First-principles data

r²SCAN+rVV10 run on CaTi2O5 (Pbam) finished: bulk elastic modulus = 145 GPa
r2SCAN run on HgMoO4 (C2/c) finished: bulk elastic modulus = 72 GPa
r2SCAN run on Tb2Ni3Si5 (Ibam) finished: bulk elastic modulus = 145 GPa
r2SCAN run on TmPd2Si (Pnma) finished: bulk elastic modulus = 143 GPa
r²SCAN+U run on double perovskite NiMnIn2O6 finished: bulk elastic modulus = 194 GPa
r2SCAN run on Rb2InGe4As7 (Cm) finished: bulk elastic modulus = 20 GPa
r²SCAN+rVV10 run on stillwellite-type barium borophosphate finished: bulk elastic modulus = 94 GPa
r2SCAN run on GdCo3Si2 (Imma) finished: bulk elastic modulus = 179 GPa